1. amorphous indium gallium zinc oxide with an atomic ratio of In:Ga:Zn = 1:4:1, Ga atom (bonded to 4 O; 3.60 Å from the defect) at an O vacancy (charge 0; the missing O was bonded to 3 Ga; nearest metals Ga at 1.4 Å, Ga at 1.7 Å, Ga at 2.4 Å, Ga at 3.5 Å and In at 3.6 Å): HSE06 on r2SCAN geometries (remark: such values missed their lab check; a learned potential made the glass) quadrupole interaction constant C_Q of the ⁷¹Ga nucleus -18.5 MHz
2. missing N atom near the interface of amorphous Al2O3 with amorphous Si3N4, site in the amorphous Si3N4 film, 1.2 Å off interface 2, CN = 3 (Si): r2SCAN (remark: one site in one model; the defect moves or rebonds away from this site; the same calculation in HSE06 missed its lab check) (+1/-1) charge transition level above the VBM of amorphous Si3N4 1.68 eV
3. adsorbed Ag monomer on compressively strained Co(0001) (1.5%, biaxial): RPBE (remark: not checked against measurements) minimum activation energy for surface diffusion by hopping 0.031 eV
4. amorphous In-Zn oxide (In:Zn = 5:1), O atom (bonded to 4 In at 2.10 to 2.31 Å), defect-free, quenched sample 6: HSE06 on r2SCAN geometries (remark: such values missed their lab check; a learned potential made the glass) C_Q(¹⁷O) -2.17 MHz
5. amorphous In-Ga-O with In:Ga = 2:1, O atom (bonded to 2 In and 1 Ga; 3.94 Å from the defect) at an O vacancy (charge 0; the missing O was bonded to 4 In; nearest metals In at 1.7 Å, In at 1.9 Å, In at 2.3 Å, In at 2.4 Å and Ga at 3.5 Å): HSE06 on r2SCAN geometries (remark: such values missed their lab check; a learned potential made the glass; it may ionize in a larger cell) C_Q(¹⁷O) 5.09 MHz
6. hexagonal GaN, Li(Ga)-F(i) pair, spin magnetic moments of 0 and 1 μB in charge states -1 and -2, respectively: HISS (remark: a lower electronic state was found; from an extrapolated curve; such values missed their lab check) energy released on relaxing charge state -2 from the equilibrium geometry of charge state -1 to its own 4.83 eV
7. GaAs (110) surface, bare before adsorption, with 1.5 × 10¹⁴ F atoms/cm² adsorbed, removal of one surface atom as GaF(g), in-plane supercell area: 1.35 nm2: RPBE//r2SCAN+rVV10 (remark: not checked against measurements; a rebuilt layer, which a real surface needn't reach; an upper bound) E_removal (easiest site found, any ligands from the surface) 1.22 eV
8. the reaction Ru(cymene)(chd)* → Ru(cyclo[C(CH(CH3)2)CHCHC(CH2)CHCH])(chd)* + H* on Ru(0001) precovered with 5.0 O per nm², 1.59 nm² cell, chd: 1,3-cyclohexadiene, cymene: p-cymene: harmonic transition-state theory on optB88-vdW//rev-vdW-DF2 (remark: the same calculation in rev-vdW-DF2 missed its lab check on clean surfaces' barriers; any barrier to entering the layer is left out; may be too fast, as any rise to the separated fragments isn't counted) log10 of the probability of reaction per impinging gas molecule at 300 °C, provided the layer does not block it 0.0
9. reaction HI* → H* + I* on Mo(110) precovered with 1.7 PhEt per nm², 1.75 nm² cell, PhEt: ethylbenzene: harmonic transition-state theory on RPBE//rev-vdW-DF2 (remark: the search may have missed a lower arrangement of the layer; any barrier to entering the layer is left out; the saddle is mainly another motion than the bond's breaking) log10 of the probability of reaction per impinging gas molecule at 300 °C, provided the layer does not block it -2.6
10. CuAl2 (I4/mcm), cleavage on the (100) plane, C16 structure, a cut that shares one atomic plane's atoms between the two sides, with Al outermost on both sides: r2SCAN+rVV10 on r2SCAN geometries (remark: not checked against measurements) work of cleavage into two relaxed (1×1) surfaces 3.32 J m⁻²
11. SiH2I2 adsorption on clean Ia-3 In2O3(111), coverage 0.56 per nm², reacted: split into SiH2I (on O) and I (on In), 1 I-Si bond opened: RPBE-D3//r2SCAN+rVV10 (remark: not checked against measurements; other products may be lower) adsorption energy of the reacted state relative to the gas-phase molecule (negative if exothermic) -3.12 eV
12. AlInP2 (P-4m2, No. 115), Re(Al), each chemical potential set to the energy per atom of the pure element: HSE06 (remark: a hybrid suits this metal reservoir poorly; not checked against measurements) formation energy with the Fermi level at midgap 3.25 eV, favored charge state for the Fermi level at the gap center 0.00 e, formation energy at the VBM for charge state +2 2.34 eV, formation energy at the VBM for charge state +1 2.54 eV, formation energy at the VBM for charge state 0 3.25 eV, formation energy at the VBM for charge state -1 5.04 eV